Computed values

* BaPd₂As₂ (I4/mmm), r2SCAN structure: hybrid DFT (HSE06) areal ballistic conductance for transport normal to the (001) plane 0.219 ×10¹⁵ S/m², areal ballistic conductance for transport normal to the (100) plane 0.448 ×10¹⁵ S/m², areal ballistic conductance for transport normal to the (110) plane 0.479 ×10¹⁵ S/m², areal ballistic conductance for transport normal to the (101) plane 0.448 ×10¹⁵ S/m², areal ballistic conductance for transport normal to the (111) plane 0.479 ×10¹⁵ S/m²
* one palladium atom incorporated on the aluminum sublattice of NiAl at 2.1 Å below the Al/Ni-terminated (110) face: rev-vdW-DF2 height of the palladium atom over the uppermost atoms of the pristine surface -2.16 Å, Pd off-centering distance 0.03 Å, shortest Pd–Ni distance 2.55 Å, shortest Pd–Al distance 2.76 Å, AIM atomic charge q_Pd -0.73 e, largest host-lattice atomic displacement u_max 0.14 Å
* HfO2 (Pca21), C migration by the vacancy mechanism, path: the lowest for long-range travel along one line, on O's site, paired with a vacancy of O, charge 0: DFT (r2SCAN) (remark: not checked against measurements) migration energy ΔE_m 1.50 eV
* the aqueous reaction HCl + Ga(OH)2(OGa(OH)2(H2O))(H2O) → GaCl(OH)2(H2O) + Ga(OH)3(H2O), undissociated molecules at 1 mol/L in pure water, no explicit solvent: r2SCAN-D4/SMD//B3LYP-D4 (remark: checked against only a few measurements) Δ_rG(25 °C) -20.9 kJ/mol
* clean TiN(100), MoO2Cl2 adsorbed on a full inhibitor layer of ethanol (bound by EtOH → C2H5O* + ½ H2; 6.7 per nm²), 1.78 nm² cell: rev-vdW-DF2//r2SCAN+rVV10 (remark: not checked against measurements; its electronic state is in doubt; the adsorbed precursor is ionized, so this holds only at about one per cell) molecular E_ads, negative for exothermic adsorption -0.56 eV
* amorphous Al₂O₃ with 7.2 OH/nm², reaction FC6H4NH2 → C6H5FN* + H* (by N-H scission), 1.11 nm² cell: rev-vdW-DF2//r2SCAN+rVV10 (remark: not checked against measurements; one patch of a glass that a learned potential made; the slab has a lower form) ΔE, separated reactants → adsorbed products -0.42 eV
* Ru adatom on monolayer 1H-MoS₂ (free-standing, one S vacancy in the upper face) under 6% biaxial tension: rev-vdW-DF2 on r2SCAN+rVV10 geometries (remark: the same calculation in r2SCAN+rVV10 missed its lab check) binding strength at the deepest site, measured from the isolated atom (positive if bound) 6.09 eV, E_TS (through-sheet penetration, free atom = 0) -4.75 eV, most favourable site energy, adatom on the perfect sheet taken as zero -2.56 eV, energy at the top of the pass-through path measured from the adatom state on the pristine monolayer -1.23 eV
* clean Cu(111) surface after uptake of 13.7 I atoms/nm², reaction 1/2 I2(g) → I(surface), 0.66 nm² cell: r2SCAN+rVV10 (remark: this method missed its lab check; a rebuilt layer, which a real surface needn't reach; r2SCAN+rVV10's magnetism here may be an artefact) integral reaction energy at this coverage, averaged from zero coverage -1.11 eV, mean differential reaction energy over the coverage step from 9.1 per nm² to this coverage -0.66 eV
* reaction MoCl₄* + SiCl₃* → MoCl₃* + SiCl₄* on the Si-terminated tetragonal MoSi₂(112) surface: harmonic transition-state theory on RPBE//rev-vdW-DF2 (remark: the surface itself rearranges; only an estimate, as no saddle converged) 200 °C forward rate constant per site at unit coverages, log10(k/s⁻¹) -5.2, 300 °C forward rate constant per site at unit coverages, log10(k/s⁻¹) -2.2, 400 °C forward rate constant per site at unit coverages, log10(k/s⁻¹) 0.0, log10 of the reverse rate constant in s⁻¹ at 300 °C, per site at unit coverages -10.2
* an O vacancy near the interface of amorphous Al2O3 on amorphous SiO2, 1.2 Å into the amorphous Al2O3 from interface 1, total charge +1, reaction: H in the O vacancy → the vacancy + H on a nearby anion: HISS + transition-state theory with a kT/h prefactor (remark: one path at one site in one model; an end point may not be fully relaxed; not checked against measurements) order of magnitude, log10(k/s⁻¹), of the forward rate with zero-point vibrational energy correction at 125 °C -19.2, order of magnitude, log10(k/s⁻¹), of the forward rate with zero-point vibrational energy correction at 400 °C -5.9, base-10 logarithm of the reverse rate constant (s⁻¹) including zero-point energy at 125 °C 3.1, base-10 logarithm of the reverse rate constant (s⁻¹) including zero-point energy at 400 °C 7.3
* interstitial H in amorphous In-Ga-Zn oxide (In:Ga:Zn = 2:2:1), 168-atom sample no. 6, Fermi level at the conduction band minimum, against ½H2: HISS (remark: a learned potential made the glass; the activation energy is too high, to judge by measurements; corrected for the glass's own relaxation) formation plus migration energy for long-range diffusion, from the lowest-energy site, charge state +1 0.51 eV
* reaction Al(CH3CH(CH2)CH3)2* → Al(CH3CH(CH2)CH3)* + CH3CH(CH2)CH3* on Al-terminated θ-CuAl2(001): rev-vdW-DF2 (remark: this method missed its lab check) E_a from the adsorbed reactant 0.18 eV
* amorphous InGaZnO₄ with a low mass density of 5.24 g cm⁻³, O atom (bonded to 2 In and 2 Ga at 1.91 to 2.42 Å), defect-free, quenched sample 5: r2SCAN with semicore states (remark: such values missed their lab check; a learned potential made the glass) electric quadrupole coupling constant C_Q of the O-17 nucleus 3.49 MHz
* zinc blende SiC, lanthanum substitutional on carbon (La_C), charge +3, La relaxed off the site, no free-carrier scattering: HSE06 (partly with r2SCAN force constants) + T-matrix and Boltzmann transport (remark: the same calculation in r2SCAN missed its lab check on dopants that give free carriers; the defect's scattering is probably a little low; may not be converged in the phonon mesh; from a small supercell, whose images affect the defect strongly) threshold defect concentration (10% decrease in lattice thermal conductivity κ_lat, 300 K) 1.3e+18 cm⁻³, threshold defect concentration (50% decrease in lattice thermal conductivity κ_lat, 300 K) 2e+19 cm⁻³
* AlH(CH₃)₂Br + ScBr₂ → Al(CH₃)₂Br + ScHBr₂ reaction with all species adsorbed on Al/Sc-terminated Al₃Sc(111): RPBE//rev-vdW-DF2 (remark: the saddle is only one stage's, and another may be higher; the barrier may be too low, as DFT didn't follow the whole path; DFT didn't follow the whole path) activation energy relative to the separately adsorbed reactants 0.14 eV
* CH₂C(O)CHCO* fragmentation step giving CH₂C(CH)O* + CO* on an Rh(111) slab: rev-vdW-DF2 breaking C–C bond length in the transition state 1.83 Å, ν‡ (magnitude of the imaginary frequency, fixed slab) 445 1/cm, Bader charge on the adsorbate in the transition state (net) -0.62 e, ZPE difference between transition state and initial state -0.07 eV
* aqueous cleavage of the In-O bond of In(OH)2(H2O)-OSn(OH)3 (a cluster model of an oxide of In, Ga, Zn or Sn, such as IGZO or ITO) by H3PO4, 3 further explicit waters, etchant at 1 mol/L, a path on which the metal first binds the new group: ωB97M-V/SMD//B3LYP-D4 (remark: this method missed its lab check; the change with temperature is unreliable; the metal has fewer neighbors than in many solids, so may react far more easily than its film; the metal may hold too few waters; ωB97M-V's barriers on metals are below measured ones; forms with a further bridge, which can be much lower, were left out) Gibbs energy of activation at 80 °C taken as the largest increase from the reactants or any preceding minimum 43.8 kJ/mol, common logarithm of the transition-state theory (TST) rate per bond per second in 1 molar etchant at 80 °C 6.4, Gibbs energy of activation at 160 °C taken as the largest increase from the reactants or any preceding minimum 45.2 kJ/mol, common logarithm of the transition-state theory (TST) rate per bond per second in 1 molar etchant at 160 °C 7.5
* cleavage of free SF₂Br⁺ into SFBr and F with the charge retained on the F fragment: ωB97M-V//ωB97X-D3(BJ) (remark: not checked against measurements) E_diss at 0 K 11.52 eV
* gas-phase dissociative attachment (e + Sc(NCO)₃ → NCO⁻ + Sc(NCO)₂): PBE0-D3(BJ)//ωB97X-D3(BJ) (remark: not checked against measurements) 0 K thermochemical threshold energy 1.80 eV
* (Zn, Zr) co-doped layered hexagonal AlN with 4.17% Zn and 4.17% Zr on the cation sites, layers held flat, stress-free, one quasi-random Al44Zn2Zr2N48 cell: DFT (r2SCAN) (remark: not checked against measurements) ΔE vs. wurtzite (B4) 214.9 meV per formula unit
* gas-phase dissociative electron attachment e⁻ + CoCp(OH2) → Co(OH2) + Cp⁻: B2GP-PLYP-D3(BJ)//ωB97X-D3(BJ) (remark: not checked against measurements) 0 K thermochemical threshold energy 1.77 eV
* amorphous SiO₂ with 4.1 OH/nm², reaction O-SiH(NMe2)2* → O-SiH(NMeCH2)* + HNMe2 (hydrogen transfer between ligands; following O-H* + SiH(NMe2)3 → O-SiH(NMe2)2* + HNMe2; the grafted Si is bonded to one O of the surface), 1.45 nm² cell: ωB97M-V//r2SCAN+rVV10 (remark: not checked against measurements; one patch of a glass that a learned potential made; other bonds change too) backward barrier from the adsorbed products 1.17 eV, overall energy barrier including desorption (largest rise from any state to a later one) 2.93 eV
* wurtzite AlN, magnesium substitutional on aluminum (Mg_Al), charge 0, spin 1/2, about C3v symmetry, nucleus: Al with 4 N at 1.89 to 1.90 Å, 2.87 Å from the atom with the most spin: r2SCAN on HSE06 geometries ²⁷Al quadrupolar coupling constant 1.39 MHz, atomic spin population (Voronoi partitioning) -0.004 electrons
* HfO₂:Be (Pca2₁, 3.12% cation-site substitution, 1.56% of O sites vacant for charge balance), stress-free, one quasi-random Hf31BeO63 cell, uniform polarization reversal with oxygen crossing the cation planes, through Pbcm: DFT-PBEsol (remark: the same calculation in r2SCAN+rVV10 missed its lab check; real films switch at far lower fields) intrinsic E_c from the steepest slope of the path (forward) 24.9 MV/cm, E_c (intrinsic, max. path slope, backward) 17.5 MV/cm